{"compound": "dangling bond of Si3≡Si• type near the Si(001)/Al2O3 interface", "system": "0.9 Å into the Si from interface 1, the upper (001) face of Si against Al2O3, total charge 0, reaction: Si-H + H′2 → Si-H′ + HH′", "method": "r2SCAN", "remark": "one path at one site in one model; more than one step, with one saddle converged; only H's modes are counted; the same calculation in HSE06 missed its lab check", "ZPE(TS) − ZPE(initial state), H isotope [eV]": -0.061, "zero-point energy of the transition state minus that of the reactant state, with deuterium [eV]": -0.043, "change in reverse barrier height due to zero-point energy, H case [eV]": -0.060, "zero-point energy correction to the reverse barrier for deuterium [eV]": -0.043, "zero-point energy of the products minus that of the reactants, with hydrogen [eV]": 0.000, "ZPE correction to the reaction energy (D) [eV]": 0.000}
{"compound": "clean W(110) surface", "system": "surface W atom (bonded to 10 W, and to Hf of the adsorbate; 0.2 Å below the adsorbate-free surface's top heavy atom) beside intact adsorbed HfBr4, adsorption density 0.88 nm⁻²", "method": "PBEsol ΔSCF on r2SCAN+rVV10 geometries", "remark": "its lab check passed, but had no case like this; at best metastable, as a reacted form is lower", "W 4f7/2 BE (vs. EF, one-point calibration to experiment) [eV]": 30.61, "ΔBE(W 4f7/2) vs. the substrate peak [eV]": -0.78}
{"compound": "zincblende Si0.5Ge0.5", "system": "H at an interstitial site adjacent to O at an interstitial site (H_i–O_i), an ordered alloy, charge +1, C1 symmetry, local vibrational mode: the highest of 5 found about its light atoms, mainly a stretch of O-H", "method": "r2SCAN", "remark": "further local modes may be missing", "harmonic wavenumber [cm^-1]": 3416, "harmonic wavenumber for a supercell of 64 lattice sites with single-k-point sampling [cm^-1]": 3410, "harmonic frequency with the defect's H replaced by D [cm^-1]": 2487, "¹⁸O-labelled mode wavenumber in the harmonic approximation (label replacing the ¹⁶O of the defect) [cm^-1]": 3404}
{"compound": "indium-doped TiO2 anatase with interstitial hydrogen (2 In in place of Ti and 2 H_int in 8 formula units)", "system": "most stable of the configurations tested, unstressed, P1 space group, axes in the ideal anatase setting with a ≤ b", "method": "LDA", "remark": "not checked against measurements", "a-axis lattice constant [Å]": 3.741, "lattice parameter b [Å]": 3.750, "unit-cell dimension c [Å]": 10.169, "V/Z [Å^3]": 35.66, "maximum absolute deviation of the lattice angles α, β, γ from 90° [deg]": 1.2}